Simulation summary

Q: What does DFT (LDA) give for a neutral W-on-Te antisite (site 2 of 2) in W2MoSe2Te4 (P-6m2) (36-atom cell, from the pure elements) (remark: doubtful: it includes the strain energy of another functional's geometry)?
A: The energy of formation is 4.78 eV.

Task: estimate the HSE06+D3 result for AsSeCl (P21/m).
Answer: computed energy band gap 1.54 eV

Q: What does DFT-HSE06 give for Al at the Sn position in SnSe (I4/m) (1-in-12 replacement) (remark: doubtful: it includes the strain energy of another functional's geometry)?
A: The substitution energy E_sub is -0.08 eV.

Q: What does TASK give for the (100) surface of Sc3InN4 (Pmmn) (8.0 Å film)?
A: The computed energy band gap is 0.00 eV.

Task: estimate the DFT-PBEsol result for Zr2CoSi (Pmc21).
Answer: minimum optical phonon frequency ω_min at the Γ point (imaginary modes negative) 74.43 1/cm

Task: estimate the DFT-r2SCAN result for K2I3Br (C2/m).
Answer: maximum zone-centre vibrational frequency of the computational cell 164.1 1/cm

Task: estimate the rev-vdW-DF2 result for a freestanding sheet of Sb4STe5 (remark: doubtful).
Answer: IP 5.05 eV

Q: What does DFT-HSE06 give for a (010) slab of Ag2HgSiSe3Te (Cm) (slab thickness = 12.5 Å)?
A: The average distance from each atom to its closest neighbor is 2.441 angstrom, the vertical distance between the film's topmost and bottommost nuclei is 12.26 angstrom and the smallest interatomic separation is 2.208 angstrom.

Q: What does rev-vdW-DF2 give for InGaSe2 (Imm2)?
A: The formation energy from the elements is -0.51 eV/atom.

Q: What does DFT-HSE06 give for Pb at the Ca position in davemaoite (CaSiO3) (Pm-3m) (Pb doping level: 12.5%)?
A: The a-axis length is 3.585 angstrom, the average nearest-neighbor distance at the 12-coordinate dopant site is 2.585 angstrom and the volume change per atom is 1.527 %.

Task: estimate the DSH result for Ca2ZrPbO6 (R3).
Answer: computed energy band gap 5.13 eV

Q: What does rVV10 give for a neutral Zr interstitial in HfZrTiTe6 (P3m1) (36-atom cell, from the pure elements)?
A: The energy of formation is -0.67 eV.

Q: What does optB88-vdW give for a neutral vacancy on the Fr sublattice in Fr2AsOF5 (I4mm) (relative to the pure elements, supercell of 36 atoms) (remark: doubtful: it includes the strain energy of another functional's geometry)?
A: The energy of formation is 5.64 eV.

Task: estimate the r²SCAN-L result for a freestanding sheet of As2O3 (P21) (N = 2 layers).
Answer: computed minimum direct energy gap 3.987 eV
When bulk As2O3 (monoclinic, P21/c) is measured, the band gap is 4.0 eV.

Task: estimate the DFT-r2SCAN result for Ga4Al2As5Sb (P1).
Answer: computed largest energy gap near the Fermi level 0.894 eV and computed HOMO-LUMO gap 0.894 eV

Q: What does AM05 give for P at the Se position (3-fold site) in a sheet of PtTa2S2Se4 (P doping level: 8.33%) (remark: doubtful)?
A: The WF is 5.43 eV.

Task: estimate the HSE12s result for pyrite-type SnO2 (Pa-3).
Answer: computed largest energy gap near the Fermi level 3.283 eV and computed HOMO-LUMO gap 3.283 eV
In experiments on SnO2 (P42/mnm), the band gap is 3.6 eV (bulk).

Task: estimate the DFT-r2SCAN result for a (11-20) slab of FeIr2 (P-3m1) (slab thickness = 4.0 Å).
Answer: WF 4.77 eV

Task: estimate the AM05 result for BaYAgSSe2 (Cmcm) (remark: doubtful: it includes the strain energy of another functional's geometry).
Answer: formation energy from the elements -1.59 eV/atom

Q: What does DFT-HSE06 give for P at the N position (next to 1 Ti and 5 Zr) in Zr3TiN4 (P-1) (1-in-16 replacement)?
A: The electronic density of states near the Fermi level (within about 0.4 eV) is 0.324 states/eV per atom.

Task: estimate the PET-MAD-S 1.6 (machine-learned potential) result for a neutral interstitial H atom in B1 LaS (S-rich case, periodic cell with 32 atoms).
Answer: energy of formation -0.16 eV

Task: estimate the DFT-PBEsol result for Ba2Cu4Zn5 (C2/m).
Answer: minimum optical phonon frequency ω_min at the Γ point (imaginary modes negative) 53.38 1/cm

Q: What does DFT-HSE06 give for Pt5Ag (P4/mmm)?
A: The electronic density of states near the Fermi level (within about 0.4 eV) is 0.882 states/eV per atom.

Task: estimate the SevenNet-l3i5 (machine-learned potential) result for Hf3ZrNi2Ge2Si2 (Cm).
Answer: transverse sound velocity vt of the polycrystalline aggregate 2.603 km/s and ΘD (elastic) 342.6 K